Simulation summary

PBE run on RbLiMgS2 (space group I-4m2) finished: theoretical minimum direct band gap = 3.25 eV
HSE06 run on KAs4O6(N3) (space group P6/mmm) finished: theoretical minimum direct band gap = 4.46 eV